DFT results

crystal, system, theory, remark, Arrhenius activation energy for reaction from the adsorbed state (250 °C) [eV], log10 of the forward rate constant from the adsorbed state (s⁻¹) at 250 °C, log10 of the reverse rate constant in s⁻¹ at 250 °C, Arrhenius activation energy for desorption of the gaseous product at 250 °C [eV], log10(k_des/s⁻¹) of the gaseous product at 250 °C, log10 of the reaction probability per surface collision at 250 °C
"methylated a-SiO2 representing SiOCH, with surface densities of 2.8 nm⁻² for Si-CH3 and 1.4 nm⁻² for OH", "reaction O-H* + AlEt3 → O-AlEt2* + C2H6 (AlEt3 = triethylaluminium) at a full inhibitor layer of (dimethylamino)trimethylsilane (bound by SiMe3(NMe2) + H* → SiC3H9* + C2H7N; 0.7 per nm²), lateral cell area 1.45 nm², under 10 Pa of gas", transition-state theory on optB88-vdW//r²SCAN+rVV10, not checked against measurements; one patch of a glass that a learned potential made; the slab may have a lower form; with estimated vibrations, 1.31, 0.5, -9.5, 0.35, 11.5, -10.6